First-principles data

According to DD-PBE0 on HSE06 geometries, the (Sc_{Al} + Hᵢ) complex in AlN (charge state 0, total spin 1/2, point group approx. Cs) (remark: this charge is never the stable one) has a net spin on all the Al atoms of 0.06 electrons, a net spin on all the H atoms of 0.52 electrons, a net spin on all the N atoms of 0.39 electrons and a net spin on all the Sc atoms of 0.02 electrons.
At the PBEsol on HSE06 geometries level, the point defect Cr_{Al} in alpha-Al₂O₃ (+2 charge state, S = 1/2, symmetry close to C1) shows a net spin on all the Al atoms of 0.02 electrons, a net spin on all the Cr atoms of 1.00 electrons and a net spin on all the O atoms of -0.02 electrons.
At the PBEsol on HSE06 geometries level, the (Al_{Y} + Hᵢ) complex in cubic Y₂O₃ (Ia-3) (S = 1/2 center of charge +2 and roughly C1 symmetry, on the Y site coordinated by 6 O at 2.28 Å on average) shows a net spin on all the Al atoms of 0.00 electrons, a net spin on all the H atoms of 0.00 electrons, a net spin on all the O atoms of 1.02 electrons and a net spin on all the Y atoms of -0.02 electrons.
At the DD-PBE0 on HSE06 geometries level, the (Al_{Hf} + In_{Hf}) complex in monoclinic HfO₂ (-1 charge state, S = 1/2, symmetry close to C1) (remark: this charge is never the stable one) shows a net spin on all the Al atoms of -0.01 electrons, a net spin on all the Hf atoms of -0.02 electrons, a net spin on all the In atoms of 0.01 electrons and a net spin on all the O atoms of 1.02 electrons.